DFT results

When an O atom (bonded to 1 In, 1 Ga and 1 Zn; to 2 In, 1 Ga and 1 Zn without the defect; 2.47 Å from the defect) at interstitial H (charge -1; as H on metal; nearest metals In at 1.9 Å, In at 2.2 Å, Ga at 2.6 Å, Ga at 2.6 Å and Zn at 2.8 Å) in InGaZnO4 with an amorphous structure is calculated with r2SCAN (remark: such values missed their lab check; a learned potential made the glass; usually not the lowest form at this charge), the nuclear quadrupole coupling constant C_Q of ¹⁷O is 4.13 MHz and the electric-field-gradient (EFG) asymmetry η is 0.38.